DFT results

r2SCANh predicts that InSe in I4/mmm, tetragonal has a volume per atom of 24.9 Å^3/atom.
r²SCAN predicts that YPd$_{7}$Cu$_{5}$ in Imm2, orthorhombic has a theoretical E$_{g}$ of 0.00 eV.